According to HSE06-D3(BJ)//r2SCAN+rVV10, the etch step (*O)3SiF + Cl2(g) → (*O)2SiClF + *OCl (Cl2 breaking the Si-O back bond) on α-cristobalite SiO2(101) slab terminated by 4.9 single Si–OH groups per nm² of surface (simulation cell of 1.63 nm²) (remark: not checked against measurements) has an initial-state adsorption energy E_ad (negative for binding) of -0.35 eV, a ΔE (separated reactants → product) of 1.94 eV and a reaction energy from separated reactants to product at the most favorable site found of 1.82 eV.

According to rev-vdW-DF2//r2SCAN+rVV10, the reaction ZnEt2 → ZnEt* + Et* (dissociative adsorption) on bare RuO2(110) surface (A = 1.18 nm² per surface cell) (remark: not checked against measurements; its electronic state is in doubt; r2SCAN+rVV10's magnetism here may be an artefact) has a pre-reaction adsorption energy, negative when bound of -1.36 eV, a reaction energy ΔE, separated reactants → product of -2.13 eV and a reaction energy at the most stable site found, from separated reactants to product of -2.91 eV.

At the ωB97M-V//r2SCAN+rVV10 level, the reaction GaCl3(g) → GaCl2* + Cl* (dissociative adsorption; GaCl2 goes to the N atom and Cl to the Al atom) at two top atoms that face each other across a trough (bare Al and bare N) on clean AlN(10-10) surface (A = 1.23 nm² per surface cell) (remark: not checked against measurements) shows a pre-reaction adsorption energy, negative when bound of -4.01 eV.

At the HSE06-D3(BJ)//r2SCAN+rVV10 level, the reaction Si3H8(g) → Si3H7* + H* (dissociative adsorption; Si3H7 goes to the Si rest atom and H to the Si adatom) at an adatom and the nearest rest atom (bare Si and bare Si) on bare Si(111)-(2×2) surface with adatoms (A = 1.54 nm² per surface cell) (remark: not checked against measurements) shows a pre-reaction adsorption energy, negative when bound of -0.75 eV and a reaction energy ΔE, separated reactants → product of -2.62 eV.

According to r2SCAN+rVV10, the etch step (*Ge)(*GeH)Ge(OH)2 + HF(g) → (*Ge)GeF(OH)2 + *GeH2 (HF breaking the Ge-Ge chain bond; once the site has reacted with 1 H2O) on Ge(110) with a single hydrogen atom chemisorbed on each first-layer germanium atom (simulation cell of 1.36 nm²) (remark: not checked against measurements) has an initial-state adsorption energy E_ad (negative for binding) of -0.63 eV, a ΔE (separated reactants → product) of 0.20 eV and a reaction energy from separated reactants to product at the most favorable site found of -0.11 eV.

According to rev-vdW-DF2//r2SCAN+rVV10, the etch step (*N)2(*NH)Si(OCH3) + H2O(g) → (*N)2(*NH)Si(OH) + CH3OH(g) (H2O replacing OCH3) on β-Si3N4(0001) with 6.0 NH2 and 6.0 NH per nm² (1.50 nm² cell) (remark: not checked against measurements) has an initial-state adsorption energy E_ad (negative for binding) of -0.48 eV, a ΔE_rxn with reactants and products at infinite separation of -0.22 eV, a relative energy of the adsorbed product state (separated reactants = 0) of -0.79 eV and a desorption energy E_des of the volatile product of 0.57 eV.

According to RPBE//r2SCAN+rVV10, the reaction O-GaMe2* + O → O-GaOMe* + Me (ligand's substitution by a radical; following O-H* + GaMe3 → O-GaMe2* + CH4; the grafted Ga is bonded to one O and one OH of the surface) on hydroxylated β-Ga2O3(010), with 5.8 terminal OH and 5.8 bridging OH per nm² (1.37 nm² cell) (remark: not checked against measurements) has a pre-reaction adsorption energy, negative when bound of -0.30 eV, an energy of the separated products relative to the separated reactants of -1.80 eV, an energy change from separated reactants to products still adsorbed on the surface of -1.82 eV and a desorption energy of the gas-phase product of 0.02 eV.

According to r2SCAN+rVV10, the reaction SiH4(g) + NH2* → NH(SiH3)* + H2(g) (exchange with a surface group; the molecule's Si atom gives one of its own H atoms to the leaving group, and takes the surface's) at a surface Ga atom on GaN (10-10) surface, otherwise clean (adjacent N-H group, surface supercell of 1.32 nm²) (remark: not checked against measurements; the reference surface relaxed to a lower form; the surface rearranged as it relaxed) has a pre-reaction adsorption energy, negative when bound of -0.56 eV.

According to r2SCAN+rVV10, the reaction GaCl3(g) → GaCl2* + Cl* (dissociative adsorption; GaCl2 goes to the As atom and Cl to the Ga atom) at two bonded surface atoms (bare Ga and bare As) on GaAs (111)A (clean, 2x2 reconstruction) (A = 1.66 nm² per surface cell) (remark: not checked against measurements) has a pre-reaction adsorption energy, negative when bound of -1.82 eV and a reaction energy at the most stable site found, from separated reactants to product of 0.07 eV.

At the r2SCAN+rVV10 level, the reaction O-H* + AlCl3 → O-AlCl2* + HCl (first ligand exchange) on hydroxylated HfO2(-111) of the monoclinic phase, with 2.3 terminal and 2.3 bridging OH groups and 2.3 H2O per nm² (in-plane supercell area of 1.31 nm²) (remark: not checked against measurements; includes a rearrangement of the surface; other bonds change too) shows a reactant E_ad (negative for exothermic adsorption) of -3.04 eV.

According to HSE06-D3(BJ)//r2SCAN+rVV10, the reaction H2O(g) + CH3* → OH* + CH4(g) (exchange with a surface group; the molecule's H atom bonds to the surface group's C atom, and the rest of the molecule stays on the surface) at a surface In atom on H-precovered InN(0001), reaction site excepted (H adatoms at 0.75 per surface atom, one of them on an adjacent In, 1.30 nm² cell) (remark: not checked against measurements) has a pre-reaction adsorption energy, negative when bound of -1.07 eV, an energy of the separated products relative to the separated reactants of -0.76 eV, an energy change from separated reactants to products still adsorbed on the surface of -0.81 eV and a desorption energy of the gas-phase product of 0.05 eV.